Task: estimate the r²SCAN+rVV10 result for MoF6 adsorbed on a full inhibitor layer of bis(dimethylamino)dimethylsilane (bound by SiMe2(NMe2)2 → SiC4H12N* + C2H6N*; 1.1 per nm²), less one molecule per cell, on TiN(100) (clean surface) (1.78 nm² cell).
Answer: nearest-neighbor distance from the molecule's F to surface Ti 2.00 angstrom, height of the precursor's Mo relative to the undisturbed layer's topmost non-H atom -0.5 angstrom and Q_Bader(adsorbate) -1.71 e